First-principles data

* Mn8Al7As (space group Fd-3m), far configuration: DFT-PBEsol (remark: doubtful) E_int of the pair (< 0 for attraction) 0.047 eV
* Cu3AgHg2Si2S8 (space group P1): DFT-HSE06 computed band-gap energy 1.70 eV
* Hf2ZrSe4 (space group P1): DFT-PBEsol volume 21.4 Å³/atom
* CdGa2GeO6(001) (space group C2/c), 5.2 Å thick film: DFT-HSE06 ionization potential 7.83 eV
* TaSi2 (space group P3_212), Co_Ta, 1 out of 9: DFT-HSE06 DOS within ~0.4 eV of EF 0.236 states/eV per atom
* Lu2MnSe4 (space group I4_1/amd): DFT-PBEsol unit-cell edge length a 7.964 Å, unit-cell parameter c 11.24 Å
* A15 Nb3Pt, Ca_Nb, 1 out of 24: DFT-PBEsol DOS within ~0.4 eV of EF 0.990 states/eV per atom
* AgCdGaTe2Se (space group Cc): PET-OMat-S (machine-learned potential) Hill-averaged shear modulus GH 14.77 GPa, polycrystalline Young's modulus (Hill) 39.46 GPa, largest normal-mode wavenumber at the simulation cell's Brillouin-zone center 222.8 cm⁻¹, mixing energy relative to AgCdGaTe3 and AgCdGaSe3 in the Cc structure -1.740 meV per atom, Poisson's ratio (Hill) 0.336, polycrystalline longitudinal sound velocity 3.283 km/s